Computed values

Formula & Space group & Case & Method & Remark & Result \\
\hline
MnGaAl & P4$_{2}$/mmc & neutral Mn antisite on the Ga site, 24-atom cell & PBEsol+DMFT & - & largest lasting magnetic moment of any d shell in the paramagnetic regime 3.539 μ_B; max. instantaneous d moment 3.691 μ_B \\
YAgS$_{2}$ & P3m1 & - & DFT (PBEsol) & - & atomic volume 22 A^3/atom \\
CrMoCN & P3m1 & (11-20) surface, 8.3 Å film & r²SCAN+rVV10 & - & density of states N(E) averaged over approximately E$_{F}$ ± 0.2 eV 0.487 states/eV per atom \\
Cu$_{4}$InSn$_{2}$Bi & Pmm2 & - & DFT (LDA) & - & computed VBM–CBM gap 0.0 eV \\
Cs$_{4}$RuO$_{4}$(100) surface & I4/m & 17.0 Å film & DFT (PBEsol) & not the ground state & surface energy per unit area 0.3 J/m2 \\
BaNiO2 & - & (100) film, about 14 Å thick, with S for the outermost O & vdW-DF-cx & - & net magnetization 0.0 Bohr magnetons per atom \\
Zr2Sn & Pnma & (100) surface, 5.9 Å film & mTASK & - & density of states N(E) averaged over approximately E$_{F}$ ± 0.2 eV 0.894 states/eV per atom \\
zinc-blende BePo & F-43m & (110) surface, 6.2 Å film & DFT (r2SCAN) & - & computed VBM–CBM gap 1.3 eV \\
BaPt$_{4}$In$_{6}$(001) surface & I-42m & 10.0 Å film & hybrid DFT (HSE06) & doubtful: it includes the strain energy of another functional's geometry & surface energy per unit area 1.1 J/m2 \\
In$_{3}$Al$_{5}$P$_{6}$As$_{2}$ & Pm & Hg substitutional on In (site 2 of 3), 1 in 6 & DFT (PBEsol) & doubtful & total magnetization of the cell 0.191 μ_B; largest local spin magnetic moment μ$_{spin}$ 0.034 μ_B \\
GeSb$_{3}$ & R-3m & - & DFT (r2SCAN) & - & ΔE$_{f}$ 0.1 eV atom⁻¹ \\
VMn$_{2}$Al$_{5}$ & I4/mmm & - & SevenNet-0 (machine-learned potential) & doubtful: it relaxed to a cell whose proportions differ from the given one's by over 8% & lowest zone-centre optic mode frequency (negative when imaginary) 121.6 cm^-1 \\